{"formula": "inverse spinel Mg2SnO4", "sg": "Imma, No. 74", "xc": "r2SCAN", "shear modulus μ [GPa]": 75, "Young modulus [GPa]": 192}
{"formula": "Li3Fe3Te2O12", "sg": "P1, No. 1", "xc": "r2SCAN", "atomic volume [A^3/atom]": 10}
{"formula": "Li2CaMgC4N2", "sg": "Cm", "xc": "r2SCAN", "atomic volume [A^3/atom]": 12}
{"formula": "NaTiMnH6", "sg": "F-43m, No. 216", "xc": "PBE", "atomic volume [A^3/atom]": 7}
{"formula": "TiIrAl", "sg": "P6_3/mmc, No. 194", "xc": "PBE", "net magnetic moment μ [Bohr magnetons per atom]": 0.0}
{"formula": "Ba2CrOsO6", "sg": "Fm-3m, No. 225", "case": "transition: Curie", "xc": "r2SCAN linear response, mean field", "linear-response mean-field estimate of the Curie point [K]": 786}
{"formula": "K2NiIrO6", "sg": "C2/c, No. 15", "xc": "r2SCAN+U", "crystal density [g cm⁻³]": 4.91, "energy above the convex hull of competing phases [meV atom⁻¹]": 20}
{"formula": "ZrIrGa", "sg": "Pnma, No. 62", "xc": "PBE", "shear modulus μ [GPa]": 36, "Young modulus [GPa]": 100}